DFT results

At the r2SCAN+rVV10 level, C3H3O3N3 (No. 15) shows an electron density of states mass of 6.8 m_e, an effective density of conduction states at 300 K of 4.5e+20 per cm³, a distance to the next conduction band of 0.00 eV, a hole mass of 5.2 m_e, a hole density of states mass of 13 m_e and an effective density of valence states at 300 K of 1.2e+21 per cm³.
At the r²SCAN level, Ho(TeO3)Cl (Pnma) shows an electron density of states mass of 8.6 m_e, an effective density of conduction states at 300 K of 6.4e+20 per cm³, a distance to the next conduction band of 0.00 eV, a hole mass of 4.6 m_e, a hole density of states mass of 8.8 m_e and an effective density of valence states at 300 K of 6.6e+20 per cm³.
At the r²SCAN level, LiGaSiF6 (P312) shows an electron density of states mass of 2.4 m_e, an effective density of conduction states at 300 K of 9.4e+19 per cm³, a distance to the next conduction band of 0.97 eV, a hole mass of 1.6 m_e, a hole density of states mass of 2.5 m_e and an effective density of valence states at 300 K of 1e+20 per cm³.
At the r2SCAN+rVV10 level, C14H8O3 (No. 18) shows an electron density of states mass of 6.1 m_e, an effective density of conduction states at 300 K of 3.7e+20 per cm³, a distance to the next conduction band of 0.00 eV, a hole mass of 10 m_e, a hole density of states mass of 10 m_e and an effective density of valence states at 300 K of 8.1e+20 per cm³.
At the r2SCAN+rVV10 level, RbKSiTe2S (No. 12) shows an electron density of states mass of 0.88 m_e, an effective density of conduction states at 300 K of 2.1e+19 per cm³, a distance to the next conduction band of 0.63 eV, a hole mass of 1.5 m_e, a hole density of states mass of 1.7 m_e and an effective density of valence states at 300 K of 5.6e+19 per cm³.
According to r2SCAN+rVV10, Cs5AgO2Se (No. 123) has an electron density of states mass of 2.1 m_e, an effective density of conduction states at 300 K of 7.7e+19 per cm³, a distance to the next conduction band of 1.20 eV, a hole mass of 1.9 m_e, a hole density of states mass of 7.1 m_e and an effective density of valence states at 300 K of 4.7e+20 per cm³.
According to r2SCAN+rVV10, Cs2Li2PuTe4 (C2/m) has an electron density of states mass of 6.3 m_e, an effective density of conduction states at 300 K of 4e+20 per cm³, a distance to the next conduction band of its spin of 0.05 eV, a hole mass of 2.0 m_e, a hole density of states mass of 3.2 m_e and an effective density of valence states at 300 K of 1.4e+20 per cm³.
At the r²SCAN level, rhombohedral neodymium aluminum borate shows an electron density of states mass of 6.1 m_e, an effective density of conduction states at 300 K of 3.8e+20 per cm³, a distance to the next conduction band of 0.47 eV, a hole mass of 12 m_e, a hole density of states mass of 8.4 m_e and an effective density of valence states at 300 K of 6.1e+20 per cm³.